DFT results

Compound; Space group; Case; Functional; Result
Mg2PtGa; P63/mmc; -; r2SCAN, for the best-conducting or the mean polarisation; Epl of the lowest plasmon mode (best-conducting or average polarization) 14.72 eV
LiGaCl4; I-4; gap: HSE06, wavelength: 589, thickness: 500; r2SCAN+rVV10 with independent particles and HSE06's gap, where absorption reaches 1 per μm; threshold energy hν for an absorption coefficient of 1 per micron 6.20 eV